DFT results

Calculations on LaFeMoO₆ [P2₁/m] with r2SCAN meta-GGA yield a calculated direct band gap of 1.36 eV.
Calculations on PbLu₂Te₄ [C2/m] with HSE06 hybrid DFT yield a calculated direct band gap of 1.98 eV.
Calculations on Cs₂MoICl₅ [C2/m] with r2SCAN+U+rVV10 yield a calculated direct band gap of 0.98 eV.
Calculations on Cs₅Pb₃F₁₅ [R3m] with HSE06 hybrid DFT yield a calculated direct band gap of 2.80 eV.